{"compound": "Zr-substituted perovskite PbTiO3 (4 Zr on Ti sites per 8 formula units)", "system": "1 SQS, stress = 0, SG Cc, pseudocubic a ≤ b ≤ c", "method": "PBEsol on r2SCAN+rVV10 geometries", "remark": "not checked against measurements", "average BEC of Pb along a [e]": 3.68, "average Z*_bb(Pb) [e]": 3.53, "site-averaged BEC of Pb along c [e]": 3.53, "average BEC of Ti along a [e]": 5.76, "average Z*_bb(Ti) [e]": 5.45, "site-averaged BEC of Ti along c [e]": 5.45}
{"compound": "Pb-doped Sr4Ti3O10 (Ruddlesden-Popper phase, 4 Sr replaced per 2 formula units)", "system": "lowest-energy arrangement among those sampled, no residual stress, space group P1, a ≤ b on the ideal Ruddlesden-Popper lattice", "method": "PBEsol on r2SCAN+rVV10 geometries", "remark": "not checked against measurements; its symmetry isn't settled", "average BEC of Pb along a [e]": 3.76, "average Z*_bb(Pb) [e]": 2.97, "site-averaged BEC of Pb along c [e]": 3.26, "average BEC of Sr along a [e]": 2.58, "average Z*_bb(Sr) [e]": 2.59, "site-averaged BEC of Sr along c [e]": 2.81}